DFT results

| Formula | Space group | Functional | Formation enthalpy [eV/atom] |
|---|---|---|---|
| tetragonal Hf3Cu | #123 | PBEsol | -0.09 |
| trigonal Hg4SSe2Te | #156 | LDA | -0.20 |
| Ti2CuIn | P4/mmm | PBEsol | -0.12 |
| KSrCO3F | P-6m2 | r2SCAN | -2.62 |